According to r2SCAN+rVV10, a free-standing (101) film of 8 cation layers cut from polar orthorhombic (Pca21) Hf0.5Zr0.5O2 (polar axis c, Hf and Zr in alternate planes, with 1 NH3 taken up on each face per 37 Å² cell) (remark: not checked against measurements; it may have no barrier to the lower form; only metastable) has an expansion (+) or contraction (−) of the 7–8 cation layer spacing relative to bulk (numbering starts at the face the polarization points toward) of -7.4 %.
According to r2SCAN+rVV10, a slab model of the orthorhombic Pca21 ZrO2 (101) surface (free-standing, 8 cation layers) (polar axis: c, surface substitution: one O by 2 F, substitutions per face: 3, cell area: 37 Å²) (remark: not checked against measurements; it may have no barrier to the lower form; only metastable) has an expansion (+) or contraction (−) of the 7–8 cation layer spacing relative to bulk (numbering starts at the face the polarization points toward) of 1.1 %.